Calculated properties

Crystal & Symmetry & Case & Method & Remark & Result \\
\hline
hydroxylated monoclinic HfO$_{2}$($\bar{1}$11) surface (2.3 terminal OH/nm², 2.3 bridging OH/nm²) & - & C atom (in C12H27HfO3; bonded to 3 H and C; one of 9 alike) of the adsorbed product of the step O-H* + Hf(OtBu)4 → O-Hf(OtBu)3* + tBuOH, surface coverage 0.76 nm⁻² & r2SCAN ΔSCF on r2SCAN+rVV10 geometries & not checked against measurements; the product may have lower forms & core-level C 1s binding-energy shift (relative to C bonded to 3 H and C in gaseous Hf(OtBu)4) 0.17 eV; initial-state part of the C 1s shift (relative to C bonded to 3 H and C in gaseous Hf(OtBu)4) 0.92 eV; final-state (screening) part of the C 1s shift (relative to C bonded to 3 H and C in gaseous Hf(OtBu)4) -0.75 eV \\
clean Ru(0001) & - & C atom (bonded to H, 2 C and Hf, and to Ru of the surface) of intact adsorbed HfCp2Cl2, surface coverage 0.99 nm⁻² & r2SCAN ΔSCF on r2SCAN+rVV10 geometries & not checked against measurements; at best metastable, as a reacted form is lower & core-level C 1s binding-energy shift (relative to C bonded to H, 2 C and Hf in gaseous HfCp2Cl2, after adding the adsorbate-free surface's work function) -0.87 eV; initial-state part of the C 1s shift (relative to C bonded to H, 2 C and Hf in gaseous HfCp2Cl2, after adding the adsorbate-free surface's work function) 1.50 eV; final-state (screening) part of the C 1s shift (relative to C bonded to H, 2 C and Hf in gaseous HfCp2Cl2, after adding the adsorbate-free surface's work function) -2.37 eV \\
α-cristobalite SiO$_{2}$(101) with 4.9 Q³ silanols/nm² & - & C atom (in C8H13HfO; bonded to 3 C and Hf) of the adsorbed product of the step O-H* + Hf(MeCp)2Me(OMe) → O-Hf(MeCp)Me(OMe)* + MeCpH, surface coverage 0.61 nm⁻² & HSE06 ΔSCF on r2SCAN+rVV10 geometries & not checked against measurements; the product may have lower forms & core-level C 1s binding-energy shift (relative to C bonded to 3 C and Hf in gaseous Hf(MeCp)2Me(OMe)) 0.40 eV \\
bare, unpassivated amorphous InGaZnO$_{4}$ & - & C atom (in a molecule with no bond to the surface; bonded to H and 3 F) of intact adsorbed CHF3, surface coverage 0.86 nm⁻² & PBEsol ΔSCF on r2SCAN+rVV10 geometries & not checked against measurements; one small patch, and a learned potential made the glass; less sure, as electrons probably drifted into a level that the hole pulls down & ΔBE(C 1s) vs. C bonded to H and 3 F in CHF$_{3}$(g) -0.90 eV \\
Si(100)-(2×1), with one H on each dimer atom & - & C atom (in C10H24MoN3; bonded to 3 H and N; one of 2 alike) of the adsorbed product of the step Si-H* + Mo(NtBu)2(NMe2)2 → Si-Mo(NtBu)2(NMe2)* + HNMe2, coverage 0.85 per nm² & r2SCAN ΔSCF on r2SCAN+rVV10 geometries & not checked against measurements; the product may have lower forms & core-level C 1s binding-energy shift (relative to C bonded to 3 H and N in gaseous Mo(NtBu)2(NMe2)2) -0.13 eV; initial-state part of the C 1s shift (relative to C bonded to 3 H and N in gaseous Mo(NtBu)2(NMe2)2) 1.05 eV; final-state (screening) part of the C 1s shift (relative to C bonded to 3 H and N in gaseous Mo(NtBu)2(NMe2)2) -1.18 eV \\
clean Co(0001) & - & C atom (in C2H5S; bonded to 3 H and C) of the adsorbed product of the step EtSH → SEt* + H* (EtSH dissociates at a bond to H), surface coverage 1.19 nm⁻² & RPBE ΔSCF on r2SCAN+rVV10 geometries & not checked against measurements; the product may have lower forms; the hole is probably overscreened in this small cell & core-level C 1s binding-energy shift (relative to C bonded to 3 H and C in gaseous EtSH, after adding the adsorbate-free surface's work function) -1.22 eV \\
clean Ir(111) & - & C atom (bonded to H, O and 2 C) of intact adsorbed iPrOH, surface coverage 0.98 nm⁻² & r2SCAN ΔSCF on r2SCAN+rVV10 geometries & not checked against measurements & core-level C 1s binding-energy shift (relative to C bonded to H, O and 2 C in gaseous iPrOH, after adding the adsorbate-free surface's work function) -0.70 eV; initial-state part of the C 1s shift (relative to C bonded to H, O and 2 C in gaseous iPrOH, after adding the adsorbate-free surface's work function) 1.69 eV; final-state (screening) part of the C 1s shift (relative to C bonded to H, O and 2 C in gaseous iPrOH, after adding the adsorbate-free surface's work function) -2.39 eV \\
bare TiSi$_{2}$ (001) substrate (C54 phase) & - & C atom (in C2H6N; bonded to 3 H and N; one of 2 alike) of reacted Ta(NMe2)5 (split into C8H24N4Ta (on Si and Ti) and C2H6N (on Ti)), surface coverage 0.64 nm⁻² & PBEsol ΔSCF on r2SCAN+rVV10 geometries & not checked against measurements; the thin slab distorts; the surface is metastable, as it has a lower form; other products may be lower & ΔBE(C 1s) vs. C bonded to 3 H and N in Ta(NMe2)5(g), after adding the work function Φ of the adsorbate-free surface -1.25 eV \\
clean NiAl(110) & - & C atom (bonded to N and 2 C; 3.8 Å above the adsorbate-free surface's top heavy atom) of intact adsorbed benzotriazole, surface coverage 1.08 nm⁻² & PBEsol ΔSCF on r2SCAN+rVV10 geometries & not checked against measurements & core-level C 1s binding-energy shift (relative to C bonded to N and 2 C in gaseous benzotriazole, 1.36, 1.39 and 1.41 Å from its heavy neighbours, after adding the adsorbate-free surface's work function) -0.65 eV \\
clean Mo(110) & - & C atom (bonded to H and 2 C, and to 2 Mo of the surface; one of 2 alike) of intact adsorbed (2,4-dimethylpentadienyl)(ethylcyclopentadienyl)ruthenium, surface coverage 0.89 nm⁻² & PBEsol ΔSCF on r2SCAN+rVV10 geometries & not checked against measurements; partly dissociated, with a bond stretched by over 18% & core-level C 1s binding-energy shift (relative to C bonded to H, 2 C and Ru in gaseous Ru(EtCp)(dmpd), 1.43, 1.43 and 2.19 Å from its heavy neighbours, after adding the adsorbate-free surface's work function) -0.84 eV \\
amorphous Al$_{2}$O$_{3}$ with 7.2 OH groups/nm² & - & C atom (bonded to 3 F and C; one of 2 alike) of intact adsorbed hexafluoroacetylacetone (enol), surface coverage 0.90 nm⁻² & r2SCAN ΔSCF on r2SCAN+rVV10 geometries & not checked against measurements; one small patch, and a learned potential made the glass; the surface is metastable, as it has a lower form; less sure, as electrons probably drifted into a level that the hole pulls down & C 1s binding energy shift relative to gas-phase Hhfac (C bonded to 3 F and C, at 1.34, 1.34, 1.34 and 1.52 Å from its heavy neighbors) -1.16 eV; final-state (screening) part of the C 1s shift (relative to C bonded to 3 F and C in gaseous Hhfac, 1.34, 1.34, 1.34 and 1.52 Å from its heavy neighbours) -0.82 eV \\
a-Si$_{3}$N$_{4}$ with 4.3 NH$_{2}$/nm² and 4.3 NH/nm² & - & C atom (in C9H10O2Ru; bonded to O and Ru, and to N of the surface) of reacted RuCpEt(CO)2 (inserted into a surface Si-N bond), surface coverage 0.86 nm⁻² & HSE06 ΔSCF on r2SCAN+rVV10 geometries & not checked against measurements; one small patch, and a learned potential made the glass; the surface is metastable, as it has a lower form; other products may be lower & core-level C 1s binding-energy shift (relative to C bonded to O and Ru in gaseous RuCpEt(CO)2) -2.40 eV \\
bare TiN(100) & - & C atom (bonded to O and Mo, and to Ti of the surface) of intact adsorbed Mo(CO)6, coverage 0.86 per nm² & r2SCAN ΔSCF on r2SCAN+rVV10 geometries & not checked against measurements & chemical shift ΔE$_{b}$ of the C 1s photoelectron line after adding the work function of the surface without adsorbates, taking C attached to O and Mo in gas-phase Mo hexacarbonyl as zero -6.12 eV; initial-state part of the C 1s shift (relative to C bonded to O and Mo in gaseous hexacarbonylmolybdenum, after adding the adsorbate-free surface's work function) -2.27 eV; final-state (screening) part of the C 1s shift (relative to C bonded to O and Mo in gaseous hexacarbonylmolybdenum, after adding the adsorbate-free surface's work function) -3.85 eV \\
SiO$_{2}$ on 4H-SiC(0001) and (000-1) (model 3) & - & C atom (bonded to 4 Si at 1.86 to 1.90 Å; 0.7 Å into the 4H-SiC from the interface at the C face (000-1) of 4H-SiC) in a stack & HSE06 ΔSCF & atoms' shifts narrowly missed their lab check; one small model of the interface & ΔBE(C 1s) vs. the 4H-SiC interior mean 0.31 eV \\
hydroxylated m-ZrO$_{2}$($\bar{1}$11) at a bridging OH coverage of 4.5 nm⁻² & - & C atom (bonded to H and 2 C) of intact adsorbed acetylacetone (enol), surface coverage 0.75 nm⁻² & r2SCAN ΔSCF on r2SCAN+rVV10 geometries & not checked against measurements; at best metastable, as a reacted form is lower; a bond of the surface opens & C 1s binding energy shift relative to C bonded to H and 2 C in gas-phase acetylacetone -0.94 eV; initial-state part of the C 1s shift (relative to C bonded to H and 2 C in gaseous Hacac) 0.41 eV; final-state (screening) part of the C 1s shift (relative to C bonded to H and 2 C in gaseous Hacac) -1.35 eV \\
C & Fd-3m & Zr on C's site, charge 0, atom: C with 3 C at 1.51 Å and 1 Zr at 2.11 Å, 2.1 Å from the defect & HSE06 ΔSCF on r2SCAN geometries & such values missed their lab check & binding-energy shift of the C 1s photoemission peak from its position in the defect-free material -2.28 eV \\
clean W(110) & - & C atom (bonded to 3 H and C; one of 3 alike) of intact adsorbed (2,4-dimethylpentadienyl)(ethylcyclopentadienyl)ruthenium, surface coverage 0.88 nm⁻² & RPBE ΔSCF on r2SCAN+rVV10 geometries & not checked against measurements; partly dissociated, with a bond stretched by over 18% & core-level C 1s binding-energy shift (relative to C bonded to 3 H and C in gaseous Ru(EtCp)(dmpd), 1.50 Å from its heavy neighbour, after adding the adsorbate-free surface's work function) -0.48 eV \\
clean RuAl(110) & - & C atom (in C2H5N; bonded to 2 H and N, and to Ru of the surface) of reacted Ta(NMe2)5 (split into C8H24N4Ta (on Al and Ru), C2H5N (on Al and Ru) and H (on Ru)), surface coverage 1.00 nm⁻² & r2SCAN ΔSCF on r2SCAN+rVV10 geometries & not checked against measurements; other products may be lower & ΔBE(C 1s) vs. C bonded to 3 H and N in Ta(NMe2)5(g), after adding the work function Φ of the adsorbate-free surface -1.01 eV; initial-state part of the C 1s shift (relative to C bonded to 3 H and N in gaseous Ta(NMe2)5, after adding the adsorbate-free surface's work function) 2.07 eV; final-state (screening) part of the C 1s shift (relative to C bonded to 3 H and N in gaseous Ta(NMe2)5, after adding the adsorbate-free surface's work function) -3.08 eV \\